First-principles data

Sn2NCl (P-4m2, #115); DFT (r2SCAN) (remark: doubtful: it includes the strain energy of another functional's geometry); formation energy per atom -0.09 eV atom⁻¹
NaAuBr3 (C2/m), +2.25% shear strain between [001] and [010]; PET-MAD-S 1.6 (machine-learned potential); strain energy 0.288 meV/atom; shear component of the stress tensor 0.125 GPa
hexagonal WSi2 (P6222), -4.5% biaxial strain in the (0001) plane, other dimensions held; MACE-MPA-0+D3(BJ) (machine-learned potential); lowest zone-center optical phonon frequency (negative if imaginary) 148.6 cm⁻¹
AlSc3N4 (Pmmm, #47), biaxially strained by +1.5% in the (100) plane, cell otherwise fixed; DFT (r2SCAN); strain energy 7.680 meV/atom; mean in-plane stress σ_∥ (positive = tensile) 7.855 GPa
PbAu2P2 (Cmcm, #63); LAK (remark: doubtful: it includes the strain energy of another functional's geometry); formation energy per atom -0.15 eV atom⁻¹
Na2KSbI6 (P4/m, #83); r2SCAN+rVV10; directionally averaged hole effective mass (harmonic mean) 0.825 m0
ZnCdMg2O4 (P4/mmm, #123); DFT (PBE); atomic volume 11.1 Å3/atom
cubic perovskite barium tin oxide, (110) in-plane biaxial strain of +2.4%; DFT (PBE) (remark: without LO-TO splitting); top zone-centre optical mode 548 cm⁻¹; vs lab value: BaSnO3 (cubic perovskite, Pm-3m): highest zone-centre phonon 723 cm⁻¹ (single crystal, LO3 mode, flux-grown, far-IR spectroscopy)